DFT results

NaH2P3O6F6 [P1]
functional: r2SCAN+rVV10
crystallographic density D_x: 2.31 g/cm³
atomization energy per atom: 4.54 eV per atom

Cs2Fe2O3Se [R32]
functional: r2SCAN
crystallographic density D_x: 4.59 g/cm³
energy relative to the most stable decomposition products: 10 meV per atom
atomization energy per atom: 4.29 eV per atom

KSr2GdTe4 (potassium strontium gadolinium telluride) [I4/mmm], transition: Néel
functional: r2SCAN+rVV10 fit to orders
Weiss temperature θ from a fit to spin-configuration energies: -21 K
magnon bandwidth W from a fit to the energies of magnetic configurations: 2 meV
spin-wave speed c from a spin model fitted to the energies of magnetic orderings: 1.1 km/s

CsVCl3 (cesium vanadium chloride) [P6_3/mmc], transition: Néel
functional: r2SCAN linear response
Curie-Weiss temperature from linear response: -387 K
width of the magnon spectrum calculated by linear response: 92 meV
magnon velocity from linear response: 42.3 km/s

KZnP [P63/mmc]
functional: G0W0 from r2SCAN, before the exciton
calculated G₀W₀ quasiparticle gap (excitonic effects neglected): 1.89 eV

LiEu3N2 (lithium europium nitride) [P-6m2]
functional: r2SCAN
crystallographic density D_x: 6.08 g/cm³
energy relative to the most stable decomposition products: 17 meV per atom
atomization energy per atom: 3.80 eV per atom
density of states at the Fermi level: 1.12 per eV per atom

zabuyelite (Li2CO3) [C2/c]
functional: r2SCAN+rVV10
shear modulus μ: 26 GPa
Young's modulus: 69 GPa

LiCoF4 (lithium cobalt fluoride) [I4_1md]
functional: a study of an altermagnet's splitting in HSE06 (with r2SCAN+U's k-mesh correction)
average altermagnetic spin splitting (HSE06): 0.062 eV

CoMnO(PO4) [C2/c]
functional: r2SCAN+rVV10
magnetic moment per atom: 0.0 μB per atom

KNa2Sb (potassium sodium antimonide) [Fm-3m]
functional: DD-RSH-CAM with spin-orbit coupling
offset of the lowest direct gap above the band gap calculated with DD-RSH-CAM: 0.00 eV

CsBi2F7 (cesium bismuth fluoride) [C2/c]
functional: PBE
E_form: -2.5 eV per atom

CsH4BO4 [I-4]
functional: PBE
E_form: -1.5 eV per atom